Computed values

Formula & Symmetry & Case & Functional & Result \\
\hline
Al$_2$SeS & R3m & at p = 4.5 GPa & r²SCAN+rVV10 & hole conductivity effective mass (directional harmonic mean) 0.440 m0 \\
Zn$_6$CdSe$_3$Te$_4$ & R3m & - & PBEsol & V/N 26.3 A^3/atom \\
InAlLaN$_3$ & P3m1 & - & PBEsol & hole conductivity effective mass (directional harmonic mean) 0.657 m0; VRH shear modulus G 43.11 GPa; modulus of elasticity (Hill average) 118.9 GPa; C$_{11}$ 220.1 GPa; C$_{12}$ 147.9 GPa \\
monoclinic ZrO$_2$ & P2$_1$/c & [001] axis strained uniaxially by -1% & PBEsol & first-shell Zr bond distance (max.) 2.239 Å; average transverse strain 0.185 % \\